Simulation summary

DFT (PBEsol) predicts that tetragonal Cd$_3$ZnS$_3$Se [P4/mmm] has a calculated energy band gap of 0.00 eV.
SG4 predicts that TaIr8 [I4/mmm] has a calculated energy band gap of 0.00 eV.
SCAN gives hexagonal V$_4$C$_2$InSn [P$\bar{6}$m2] a calculated energy band gap of 0.00 eV.
HSE12 gives CuNb2Sb3 [P-4m2] a calculated energy band gap of 0.00 eV.